Density: theory against experiment

Rb2CoI4 (P21/m)
- calculated, r²SCAN+rVV10: 4.2 g/cm³
- calculated, r²SCAN+U+rVV10: 4.15 g/cm³
- calculated, r²SCAN+U: 3.91 g/cm³
- calculated, DFT-PBE: 3.77 g/cm³
- calculated, DFT-r2SCAN: 3.96 g/cm³
- lab: 4.02 g/cm³ (Sr2GeS4 type, single crystal, measured density)

orthorhombic PdSe2
- calculated, r²SCAN+rVV10: 6.69 g/cm³
- calculated, DFT-PBE: 7.13 g/cm³
- calculated, optB88-vdW: 6.59 g/cm³
- calculated, DFT-r2SCAN: 6.34 g/cm³
- calculated, rVV10: 6.904 g/cm³
- calculated, HSE06+D3: 7.02 g/cm³
- lab: 6.77 g/cm³ (distorted pyrite-type orthorhombic)

åkermanite (Ca2MgSi2O7)
- calculated, DFT-HSE06: 2.95 g/cm³
- calculated, DFT-r2SCAN: 2.97 g/cm³
- calculated, DFT-PBEsol: 2.969 g/cm³
- calculated, r²SCAN+rVV10: 3 g/cm³
- lab: 2.94 g/cm³ (akermanite, from specific gravity)
- lab: 2.944 g/cm³ (akermanite, from X-ray cell)
- lab: 2.938 g/cm³ (akermanite, tetragonal, 298 K)
- lab: 2.9375 g/cm³ (melilite, 298 K, X-ray density)

gray As
- calculated, DFT-PBE: 5.505 g/cm³
- calculated, optB86b-vdW: 5.68 g/cm³
- calculated, PBE+D3(BJ): 5.953 g/cm³
- calculated, r²SCAN+D4: 5.64 g/cm³
- calculated, rev-vdW-DF2: 5.6 g/cm³
- calculated, DFT-PBEsol: 5.957 g/cm³
- calculated, DFT (LDA): 6.09 g/cm³
- calculated, r²SCAN+D3(BJ): 5.753 g/cm³
- lab: 5.776 g/cm³ (298 K, X-ray)
- lab: 5.73 g/cm³ (gray arsenic (α))
- lab: 5.72 g/cm³ (grey metallic (rhombohedral))

bcc Nd (Im-3m)
- calculated, DFT-r2SCAN: 6.68 g/cm³
- lab: 6.8 g/cm³ (β, cubic, β phase)
- lab: 6.803 g/cm³ (β, bcc, high-temperature phase, actual measurement temperature unclear)

rhombohedral Ni3Se2
- calculated, DFT-r2SCAN: 7.463 g/cm³
- calculated, r²SCAN+rVV10: 7.57 g/cm³
- calculated, DFT-PBEsol: 7.633 g/cm³
- calculated, DFT-PBE: 7.24 g/cm³
- lab: 7.287 g/cm³ (rhombohedral, X-ray density)
- lab: 7.2 g/cm³ (rhombohedral, pycnometer)

Rb2KMoF6 (Fm-3m)
- calculated, r²SCAN+U: 3.72 g/cm³
- calculated, DFT-r2SCAN: 3.74 g/cm³
- calculated, DFT-PBE: 3.56 g/cm³
- lab: 3.92 g/cm³ (elpasolite, powder)

Nd2(SO4)3 (C2/c)
- calculated, DFT-HSE06: 3.97 g/cm³
- calculated, DFT-r2SCAN: 4 g/cm³
- lab: 3.96 g/cm³
- lab: 3.961 g/cm³ (296 K, sample not very pure, pycnometry)
- lab: 4.07 g/cm³ (monoclinic, single crystal, X-ray density, X-ray diffraction)